Computed values

With DFT (LDA), we obtain for ordered SiSbTe1.5Se1.5 (P1) a volume of 28.1 Å3/atom. Calculations on Y4Te3SeS3 (C2) with r²SCAN+SOC yield a heat of formation of -1.96 eV per atom. With GW (G0W0 from HSE06), we obtain for SnCs2BrI3 (Immm) a calculated smallest direct gap of 2.149 eV. With hybrid DFT (HSE06), we obtain for MgAg2SiS3Se (Cm) a calculated energy gap of 2.32 eV. With DFT (PBEsol), we obtain for MgLi2Cl2Br2 (Cmmm) a heat of formation of -1.78 eV per atom. With PET-MAD-S 1.6 (machine-learned potential), we obtain for NaN3 (I4/mcm) a G_VRH of 16.14 GPa, a Young's modulus (Voigt–Reuss–Hill average) of 41.39 GPa, a C11 of 61.26 GPa, a C12 of 48.71 GPa, a C13 of 5.16 GPa and a C33 of 55.90 GPa. With MS1, we obtain for ZnRuTi2 (P4/mmm) (under uniaxial strain of +1% in the [001] direction) a DOS within ~0.2 eV of EF of 0.386 states/eV per atom, a mean carrier speed at the Fermi energy of 3.119 10⁵ m/s, an E(ε) − E(0) of 0.437 meV/atom and a σ_uniaxial (tensile > 0) of 1.136 GPa. With PBEsol on HSE06 bands + SOC, we obtain for ZnBeS2 (P-4m2) ((001) plane strained biaxially by +1.5%) a μn (directional avg., T = 300 K) of 99.70 cm²/(V s), an average electron mobility in the strained plane at 300 K of 124.6 cm²/(V s), an electron mobility perpendicular to the strained plane at 300 K of 49.82 cm²/(V s), a hole mobility at 300 K averaged over x, y and z of 68.95 cm²/(V s), an in-plane averaged hole mobility μh (strained plane, T = 300 K) of 69.44 cm²/(V s) and a hole mobility perpendicular to the strained plane at 300 K of 67.96 cm²/(V s).